Simulation summary

ZnCrO4 (P21/c, no. 14) was studied in DFT (r2SCAN), where its EFG Vzz (Zn) equals 3.21 ×10²¹ V/m², its ηQ(Zn) equals 0.18, its modulus of the zinc nuclear quadrupole coupling e²Qq/h equals 9.46 MHz, its highest Zn NQR frequency equals 2.82 MHz, its EFG Vzz (Cr) equals 2.39 ×10²¹ V/m² and its ηQ(Cr) equals 0.89. Cr4Mn2Ga3N3 (C2/c) was studied in DFT (r2SCAN), where its EFG Vzz (Mn) equals -1.03 ×10²¹ V/m², its ηQ(Mn) equals 0.44, its modulus of the manganese nuclear quadrupole coupling e²Qq/h equals 8.20 MHz and its highest Mn NQR frequency equals 2.38 MHz. Within r²SCAN+U+rVV10, Mn3SnCl8 (R-3m, no. 166) is found to have an EFG Vzz (Mn) of 1.85 ×10²¹ V/m², a ηQ(Mn) of 0.69, a modulus of the manganese nuclear quadrupole coupling e²Qq/h of 14.8 MHz, a highest Mn NQR frequency of 4.11 MHz, an EFG Vzz (Sn) of 4.02 ×10²¹ V/m² and a ηQ(Sn) of 0.00. Within r²SCAN+U, Ba2LaCu2NbO8 (I4/mcm, no. 140) is found to have an EFG Vzz (Nb) of -10.2 ×10²¹ V/m², a ηQ(Nb) of 0.00, a modulus of the niobium nuclear quadrupole coupling e²Qq/h of 78.8 MHz and a highest Nb NQR frequency of 13.1 MHz. Within DFT (r2SCAN), La3CuGa3Ge2 (P-62m) is found to have an EFG Vzz (La) of 7.06 ×10²¹ V/m², a ηQ(La) of 0.33, a modulus of the lanthanum nuclear quadrupole coupling e²Qq/h of 35.2 MHz, a highest La NQR frequency of 7.45 MHz, an EFG Vzz (Cu) of -1.62 ×10²¹ V/m² and a ηQ(Cu) of 0.00. Within DFT (r2SCAN), Mg2Zn2In3 (Cmmm, no. 65) is found to have an EFG Vzz (Mg) of -0.14 ×10²¹ V/m², a ηQ(Mg) of 0.04, a modulus of the magnesium nuclear quadrupole coupling e²Qq/h of 0.663 MHz, a highest Mg NQR frequency of 0.199 MHz, an EFG Vzz (Zn) of 5.34 ×10²¹ V/m² and a ηQ(Zn) of 0.59. Within r²SCAN+U, K4Mn3F12 (I41/amd) is found to have an EFG Vzz (K) of -0.60 ×10²¹ V/m², a ηQ(K) of 0.19, a modulus of the potassium nuclear quadrupole coupling e²Qq/h of 0.882 MHz and a highest K NQR frequency of 0.443 MHz. Within DFT (r2SCAN), Hf2Zr6Pd3Ag (P4/mmm, no. 123) is found to have an EFG Vzz (Hf) of 5.99 ×10²¹ V/m², a ηQ(Hf) of 0.00, a modulus of the hafnium nuclear quadrupole coupling e²Qq/h of 488 MHz, a highest Hf NQR frequency of 105 MHz, an EFG Vzz (Ag) of -6.46 ×10²¹ V/m² and a ηQ(Ag) of 0.00. Sc4HfAg3 (P4/mmm, no. 123) was studied in DFT (r2SCAN), where its EFG Vzz (Hf) equals 9.26 ×10²¹ V/m², its ηQ(Hf) equals 0.00, its modulus of the hafnium nuclear quadrupole coupling e²Qq/h equals 754 MHz and its highest Hf NQR frequency equals 162 MHz. CaTiPd6 (P4/mmm) was studied in DFT (r2SCAN), where its EFG Vzz (Ca) equals 0.33 ×10²¹ V/m², its ηQ(Ca) equals 0.00, its modulus of the calcium nuclear quadrupole coupling e²Qq/h equals 0.323 MHz, its highest Ca NQR frequency equals 0.069 MHz, its EFG Vzz (Ti) equals -0.31 ×10²¹ V/m² and its ηQ(Ti) equals 0.00. MgSi2B12 (Pnma, no. 62) was studied in DFT (r2SCAN), where its EFG Vzz (Mg) equals 2.13 ×10²¹ V/m², its ηQ(Mg) equals 0.25, its modulus of the magnesium nuclear quadrupole coupling e²Qq/h equals 10.2 MHz and its highest Mg NQR frequency equals 3.03 MHz. Within DFT (r2SCAN), Sr2Ni3Zn2 (C2/m, no. 12) is found to have an EFG Vzz (Sr) of -4.70 ×10²¹ V/m², a ηQ(Sr) of 0.40, a modulus of the strontium nuclear quadrupole coupling e²Qq/h of 34.7 MHz, a highest Sr NQR frequency of 5.70 MHz, an EFG Vzz (Zn) of -7.50 ×10²¹ V/m² and a ηQ(Zn) of 0.81. CaYbZn4 (Imm2, no. 44) was studied in DFT (r2SCAN), where its EFG Vzz (Ca) equals -1.06 ×10²¹ V/m², its ηQ(Ca) equals 0.92, its modulus of the calcium nuclear quadrupole coupling e²Qq/h equals 1.05 MHz and its highest Ca NQR frequency equals 0.204 MHz. La3AgSiTe7 (P63, no. 173) was studied in r²SCAN+rVV10, where its EFG Vzz (Si) equals -0.67 ×10²¹ V/m² and its ηQ(Si) equals 0.00. RhPdSn4 (P4/mmm, no. 123) was studied in DFT (r2SCAN), where its EFG Vzz (Sn) equals -5.10 ×10²¹ V/m² and its ηQ(Sn) equals 0.95. La4Sn5Si2 (P2/m, no. 10) was studied in DFT (r2SCAN), where its EFG Vzz (Si) equals -2.96 ×10²¹ V/m² and its ηQ(Si) equals 0.44.